DFT results

Compound  Functional  Remark  D_0 [eV]
gas-phase dissociation TiF2(NMe2)2 → TiF(NMe2)2 + F  r2SCAN-D4//ωB97X-D3(BJ)  not checked against measurements  6.29
gas-phase dissociation SnCl(OMe) → SnCl + OCH3  CCSD(T)//ωB97X-D3(BJ)  not checked against measurements  3.53
the gas-phase dissociation AuMe(PMe3) → AuMe + PMe3  PBE0-D3(BJ)//ωB97X-D3(BJ)  not checked against measurements  2.07
gas-phase dissociation AsH2(NMe2) → AsH(NMe2) + H  CCSD(T)//ωB97X-D3(BJ)  not checked against measurements  2.87